ThNBr in P4/nmm was studied in HSE06, where its computed electronic band gap equals 3.62 eV.
InAu6Y in C2/m was studied in HSE06, where its computed electronic band gap equals 0.00 eV.
Within HSE06, V2NbTlO8 in Pnma is found to have a computed electronic band gap of 3.66 eV.
Within HSE06, MnBi2K3Se6 in C2/m is found to have a computed electronic band gap of 0.33 eV.
Er2NCl3 in C2/m was studied in HSE06 (remark: 4f levels left out), where its computed electronic band gap equals 3.06 eV.
Within HSE06, Pd2ZrTe3 in P21/m is found to have a computed electronic band gap of 0.00 eV.
CuNb2Se6 in C2/m was studied in r2SCAN+rVV10, where its computed electronic band gap equals 0.00 eV.
Within r²SCAN, Al3ZnY3 in C2/m is found to have a computed electronic band gap of 0.00 eV.
GaBiTe in Cm was studied in HSE06, where its computed electronic band gap equals 1.50 eV.
Y3SbO7 in Cmcm was studied in GW (G0W0 from r2SCAN), where its computed electronic band gap equals 5.51 eV.
Within HSE06, Ta3MnCa3N8 in R-3m is found to have a computed electronic band gap of 0.00 eV.
Within r²SCAN, Ag2Cu7 in I4/mmm is found to have a computed electronic band gap of 0.00 eV.